Computed values

[r²SCAN+rVV10] rhombohedral bismuth telluride, S dopant on a Te site (STe), 6c site, 3 Bi and 2 Te neighbors at an average distance of 3.36 Å: distance from the S atom to its nearest neighbour, Bi (charge 0) = 2.77 Å, displacement of the S atom from the lattice site (charge 0) = 0.44 Å